DFT results

[HISS] normal In-O bond near the interface of a-Al2O3 on a-In3GaZn2O8, 3.3 Å into the amorphous In3GaZn2O8 from interface 2, total charge 0, reaction: In-O + H2 → In-H + H-O (remark: one path at one site in one model; the bonds that change differ from those named; an end point may not be fully relaxed; not checked against measurements): IS energy referenced to the separated reactants, neutral site and gas-phase H2 = 0.58 eV
[hybrid DFT (HSE06)] an O vacancy near the interface of monoclinic HfO2(001) on amorphous SiO2, 0.6 Å into the amorphous SiO2 from interface 1, total charge 0, reaction: the O vacancy + H2 → 2 H on its cations (remark: one path at one site in one model; not checked against measurements): IS energy referenced to the separated reactants, neutral site and gas-phase H2 = 1.77 eV, energy of the final state with respect to the neutral site plus free H2 = 0.26 eV